Simulation summary

the boron-containing Σ = 3 (112)[11̄0] symmetrical tilt boundary in face-centred cubic Ir (interstitial, 5.52 solute atoms per nm²) was studied in LAK + Landauer transport (remark: the same calculation in r2SCAN missed its lab check on pure metals' clean boundaries; may not be converged), where its specific resistance added to the clean boundary's equals -0.053 fΩ m², its specific resistance equals 0.550 fΩ m², its mean electron reflection probability equals 51.9 % and its Landauer conductance per area equals 0.9446 ×10¹⁵ S/m².
Within LAK + Landauer transport, bcc Mo bicrystal containing interstitial C at an asymmetric Σ75 boundary, (3 4̄ 0)∥(2 1̄1 10), misoriented by 52.2° (site ranked 42 of 140 from the most stable by a learned potential, 0.67 solute atoms per nm²) (remark: the same calculation in r2SCAN missed its lab check on pure metals' clean boundaries) is found to have a specific resistance added to the clean boundary's of 0.035 fΩ m², a specific resistance of 1.03 fΩ m², a mean electron reflection probability (incident from the (3 -4 0) grain) of 54.4 %, a mean electron reflection probability (incident from the (2 -11 10) grain) of 53.6 % and a Landauer conductance per area of 0.5226 ×10¹⁵ S/m².
Within LAK + Landauer transport, copper replacing aluminum at a Σ5 (310)[001] symmetrical tilt boundary in CsCl-structured RuAl (1.18 solute atoms per nm²) (remark: the same calculation in r2SCAN missed its lab check on pure metals' clean boundaries; may not be converged) is found to have a specific resistance added to the clean boundary's of 0.15 fΩ m², a specific resistance of 2.72 fΩ m², a mean electron reflection probability of 77.9 % and a Landauer conductance per area of 0.2869 ×10¹⁵ S/m².
Cu substituting for Si at the Σ11 (113)[11̄0] symmetric tilt grain boundary in fluorite CoSi₂ (2.13 solute atoms per nm²) was studied in PBEsol + Landauer transport (remark: the same calculation in r2SCAN missed its lab check on pure metals' clean boundaries; may not be converged), where its specific resistance added to the clean boundary's equals -0.28 fΩ m², its specific resistance equals 1.59 fΩ m², its mean electron reflection probability equals 56.4 % and its Landauer conductance per area equals 0.3534 ×10¹⁵ S/m².